{"formula": "Sr2BiScO6", "sg": "P21/c", "xc": "r2SCAN meta-GGA", "elastic tensor component C11 [GPa]": 237, "elastic tensor component C12 [GPa]": 99.7, "elastic tensor component C13 [GPa]": 94.2, "elastic tensor component C22 [GPa]": 233, "elastic tensor component C23 [GPa]": 81.3, "elastic tensor component C33 [GPa]": 250}
{"formula": "TbPdGe2", "sg": "Immm", "xc": "r2SCAN meta-GGA", "elastic tensor component C11 [GPa]": 180, "elastic tensor component C12 [GPa]": 59.2, "elastic tensor component C13 [GPa]": 90.2, "elastic tensor component C22 [GPa]": 223, "elastic tensor component C23 [GPa]": 67.4, "elastic tensor component C33 [GPa]": 160}
{"formula": "Ta8W2Mo", "sg": "C2/m", "xc": "r2SCAN meta-GGA", "elastic tensor component C46 [GPa]": -11.1}
{"formula": "C17H12FNO", "sg": "P-1", "xc": "r2SCAN+rVV10", "elastic tensor component C11 [GPa]": 28.5, "elastic tensor component C12 [GPa]": 11.8, "elastic tensor component C13 [GPa]": 6.2, "elastic tensor component C22 [GPa]": 15.0, "elastic tensor component C23 [GPa]": 6.5, "elastic tensor component C33 [GPa]": 28.2}